| compound | space group | theory | result |
|---|---|---|---|
| KSbF6 | P42/mcm | r2SCAN | gap slope with pressure 36.0 meV/GPa; theoretical gap slope with log volume -0.78 eV; theoretical least direct gap slope with log volume -0.78 eV; hydrostatic bulk modulus 21.7 GPa |
| zinc tetraphosphide (ZnP$_{4}$) | No. 14 | r2SCAN | gap slope with pressure -107 meV/GPa; theoretical gap slope with log volume 7.10 eV; theoretical least direct gap slope with log volume 6.83 eV; hydrostatic bulk modulus 66.4 GPa |
| KTlCl$_{4}$ | No. 88 | r2SCAN+rVV10 | gap slope with pressure -6.8 meV/GPa; theoretical gap slope with log volume 0.12 eV; theoretical least direct gap slope with log volume 0.12 eV; hydrostatic bulk modulus 17.8 GPa |
| AgB$_{2}$AsO$_{6}$ | No. 15 | r2SCAN+rVV10 | gap slope with pressure 78.1 meV/GPa; theoretical gap slope with log volume -3.08 eV; theoretical least direct gap slope with log volume -2.92 eV; hydrostatic bulk modulus 39.5 GPa |
| lithium ytterbium tetraphosphate (LiYbP$_{4}$O$_{12}$) | No. 15 | r2SCAN | gap slope with pressure 24.9 meV/GPa; theoretical gap slope with log volume -1.46 eV; theoretical least direct gap slope with log volume -1.45 eV; log moment slope with log volume 0.01; hydrostatic bulk modulus 58.9 GPa |
| C$_{6}$H$_{4}$N$_{2}$O$_{7}$ | No. 4 | r2SCAN+rVV10 | gap slope with pressure -56.4 meV/GPa; theoretical gap slope with log volume 1.13 eV; theoretical least direct gap slope with log volume 1.16 eV; hydrostatic bulk modulus 20.0 GPa |
| SrAlRuO$_{6}$ | No. 149 | r2SCAN | gap slope with pressure 5.3 meV/GPa; theoretical gap slope with log volume -0.49 eV; theoretical least direct gap slope with log volume -0.50 eV; log moment slope with log volume 0.19; hydrostatic bulk modulus 91.9 GPa |
| BaHf(AsO$_{4}$)$_{2}$ | No. 147 | r2SCAN | gap slope with pressure 63.3 meV/GPa; theoretical gap slope with log volume -2.20 eV; theoretical least direct gap slope with log volume -1.42 eV; hydrostatic bulk modulus 34.8 GPa |